Calculated properties

[RPBE] W substituting for Al at the Σ3 (112)[1-10] symmetric tilt grain boundary in CsCl-type IrAl, one solute atom per 0.88 nm² (remark: not checked against measurements): impurity segregation energy at the most favourable site with respect to a substitutional lattice site in bulk IrAl (negative = exothermic) = -1.34 eV